{"formula": "monoclinic PtIrBr7", "sg": "P21/c", "xc": "r2SCAN+rVV10", "mass density [g/cc]": 6.46, "formation energy ΔE_cp relative to the most competing phases [meV per atom]": 0, "atomisation energy per atom [eV/atom]": 3.02}
{"formula": "NaScGaZr2N5", "sg": "R3m", "xc": "DFT (r2SCAN)", "mass density [g/cc]": 5.25, "formation energy ΔE_cp relative to the most competing phases [meV per atom]": 25, "atomisation energy per atom [eV/atom]": 5.83}
{"formula": "FePdAl2", "sg": "Pm-3m", "xc": "DFT (r2SCAN)", "mass density [g/cc]": 6.92, "formation energy ΔE_cp relative to the most competing phases [meV per atom]": 32, "atomisation energy per atom [eV/atom]": 4.54, "density of states at the Fermi level [per eV per atom]": 0.38}
{"formula": "rhombohedral Zr2Fe3Co", "sg": "R-3m", "xc": "r2SCAN+rVV10", "mass density [g/cc]": 7.74, "formation energy ΔE_cp relative to the most competing phases [meV per atom]": 23, "atomisation energy per atom [eV/atom]": 5.49, "density of states at the Fermi level [per eV per atom]": 0.69}
{"formula": "rhombohedral SrZr(BO3)2", "sg": "R-3", "xc": "DFT (r2SCAN)", "mass density [g/cc]": 4.02, "formation energy ΔE_cp relative to the most competing phases [meV per atom]": -7, "atomisation energy per atom [eV/atom]": 6.84}
{"formula": "rhombohedral Al(H2PO4)3", "sg": "R3c", "observed": "density = 2.19 g/cm³ (hexagonal, anhydrous)", "xc": "r2SCAN+rVV10", "mass density [g/cc]": 2.21, "formation energy ΔE_cp relative to the most competing phases [meV per atom]": 0, "atomisation energy per atom [eV/atom]": 4.84}
{"formula": "tetragonal LaAu3Al4", "sg": "P4/mmm", "xc": "DFT (r2SCAN)", "mass density [g/cc]": 8.76, "formation energy ΔE_cp relative to the most competing phases [meV per atom]": 0, "atomisation energy per atom [eV/atom]": 4.26, "density of states at the Fermi level [per eV per atom]": 0.43}
{"formula": "hexagonal Y4Co9Ni4Cu4Al3", "sg": "P6/mmm", "xc": "DFT (r2SCAN)", "mass density [g/cc]": 7.04, "atomisation energy per atom [eV/atom]": 4.55, "density of states at the Fermi level [per eV per atom]": 0.551}
{"formula": "monoclinic InTaO2", "sg": "P21/m", "xc": "DFT (r2SCAN)", "mass density [g/cc]": 7.77, "formation energy ΔE_cp relative to the most competing phases [meV per atom]": 69, "atomisation energy per atom [eV/atom]": 6.11, "density of states at the Fermi level [per eV per atom]": 0.17}
{"formula": "monoclinic Ta4Si", "sg": "C2", "xc": "DFT (r2SCAN)", "mass density [g/cc]": 14.52, "formation energy ΔE_cp relative to the most competing phases [meV per atom]": 88, "atomisation energy per atom [eV/atom]": 7.60, "density of states at the Fermi level [per eV per atom]": 0.61}
{"formula": "orthorhombic Cu5Se3", "sg": "Pmmn", "xc": "HSE06+D3", "mass density [g/cc]": 7.05}
{"formula": "monoclinic FePd3Ge4", "sg": "Pm", "xc": "DFT-PBEsol", "mass density [g/cc]": 9.20, "formation energy ΔE_cp relative to the most competing phases [meV per atom]": 20, "density of states at the Fermi level [per eV per atom]": 0.33}
{"formula": "In2RuO6", "sg": "P212121", "xc": "DFT (r2SCAN)", "mass density [g/cc]": 6.47, "formation energy ΔE_cp relative to the most competing phases [meV per atom]": 60, "atomisation energy per atom [eV/atom]": 4.50, "density of states at the Fermi level [per eV per atom]": 0.19}
{"formula": "orthorhombic Cr2Si", "sg": "Immm", "xc": "DFT (r2SCAN)", "mass density [g/cc]": 5.74, "formation energy ΔE_cp relative to the most competing phases [meV per atom]": 106, "atomisation energy per atom [eV/atom]": 3.97, "density of states at the Fermi level [per eV per atom]": 0.61}
{"formula": "tetragonal GeSe3", "sg": "P43", "observed": "GeSe3 (amorphous): density = 4.355 g/cm³ (293 K)", "xc": "DFT (r2SCAN)", "mass density [g/cc]": 4.61, "formation energy ΔE_cp relative to the most competing phases [meV per atom]": 12, "atomisation energy per atom [eV/atom]": 3.09}
{"formula": "tetragonal TiAg4", "sg": "I4/m", "xc": "DFT (r2SCAN)", "mass density [g/cc]": 9.36, "formation energy ΔE_cp relative to the most competing phases [meV per atom]": 72, "atomisation energy per atom [eV/atom]": 3.18, "density of states at the Fermi level [per eV per atom]": 0.30}
{"formula": "hexagonal Ba3Cu2Ga", "sg": "P63/mmc", "xc": "DFT (r2SCAN)", "mass density [g/cc]": 4.59, "formation energy ΔE_cp relative to the most competing phases [meV per atom]": 91, "atomisation energy per atom [eV/atom]": 2.89, "density of states at the Fermi level [per eV per atom]": 0.70}
{"formula": "orthorhombic La2Co3NiB4", "sg": "C222", "xc": "DFT (r2SCAN)", "mass density [g/cc]": 7.01, "formation energy ΔE_cp relative to the most competing phases [meV per atom]": 9, "atomisation energy per atom [eV/atom]": 5.59, "density of states at the Fermi level [per eV per atom]": 0.31}
{"formula": "tetragonal CdZnTe2", "sg": "I-42d", "xc": "DFT (r2SCAN)", "mass density [g/cc]": 5.67, "formation energy ΔE_cp relative to the most competing phases [meV per atom]": 5, "atomisation energy per atom [eV/atom]": 2.33}
{"formula": "Sr2YBiSe5", "sg": "Cmc21", "xc": "DFT (r2SCAN)", "mass density [g/cc]": 5.40, "formation energy ΔE_cp relative to the most competing phases [meV per atom]": 36, "atomisation energy per atom [eV/atom]": 4.28}
{"formula": "rhombohedral Ca3Mg2As2S2", "sg": "R-3m", "xc": "DFT (r2SCAN)", "mass density [g/cc]": 3.03, "formation energy ΔE_cp relative to the most competing phases [meV per atom]": 27, "atomisation energy per atom [eV/atom]": 4.07}
{"formula": "monoclinic Ta3N2", "sg": "C2/m", "xc": "DFT (r2SCAN)", "mass density [g/cc]": 15.51, "atomisation energy per atom [eV/atom]": 7.65, "density of states at the Fermi level [per eV per atom]": 0.542}
{"formula": "hexagonal HoMn2FeB2", "sg": "P6/mmm", "xc": "DFT (r2SCAN)", "mass density [g/cc]": 8.17, "formation energy ΔE_cp relative to the most competing phases [meV per atom]": 70, "density of states at the Fermi level [per eV per atom]": 0.43}
{"formula": "cubic Co2FeAl", "sg": "Fm-3m", "xc": "DFT-PBEsol", "mass density [g/cc]": 7.48, "formation energy ΔE_cp relative to the most competing phases [meV per atom]": -22, "density of states at the Fermi level [per eV per atom]": 0.26}